Calculated properties

r2SCAN meta-GGA predicts that a (0001)-oriented Y$_{2}$Co$_{7}$B$_{3}$ surface (P6/mmm, no. 191) has a γ$_{surf}$ of 2.11 J m-2.
r2SCAN meta-GGA predicts that the (101) surface of MnCuGa (Imma) has a γ$_{surf}$ of 1.26 J m-2.
r2SCAN+rVV10 predicts that a (100)-oriented cubic KSnCl$_{3}$ surface (remark: perhaps lowered by a distortion) has a γ$_{surf}$ of 0.02 J m-2.
r2SCAN meta-GGA predicts that a (101)-oriented Ti$_{4}$VGe$_{3}$ surface (I4/mcm, no. 140) has a γ$_{surf}$ of 1.88 J m-2.
r2SCAN+rVV10 predicts that a (201)-oriented SnI$_{2}$Br$_{2}$ surface (C2/c, no. 15) has a γ$_{surf}$ of 0.11 J m-2.
r2SCAN meta-GGA predicts that a (105)-oriented Mn$_{5}$B$_{3}$ surface (I4/mcm, no. 140) has a γ$_{surf}$ of 2.55 J m-2.
r2SCAN meta-GGA gives a (310)-oriented spinel MgV$_{2}$O$_{4}$ surface (remark: may be polar) a γ$_{surf}$ of 1.67 J m-2.
r2SCAN meta-GGA predicts that the (131) surface of RbCu2S3 (Cmcm) has a γ$_{surf}$ of 0.25 J m-2.
r2SCAN meta-GGA predicts that a (010)-oriented Ti$_{10}$Al$_{3}$Sb$_{3}$ surface (Fmm2, no. 42) has a γ$_{surf}$ of 1.79 J m-2.
r2SCAN meta-GGA gives a (01-18)-oriented Mn$_{2}$NiPtSb$_{2}$ surface (R3m, no. 160) a γ$_{surf}$ of 1.19 J m-2.
r2SCAN+rVV10 gives a (20-3)-oriented TeBr surface (C2/m, no. 12) a γ$_{surf}$ of 0.19 J m-2.
r2SCAN meta-GGA gives a (110)-oriented B2 TiZn surface (Pm-3m, no. 221) a γ$_{surf}$ of 2.08 J m-2.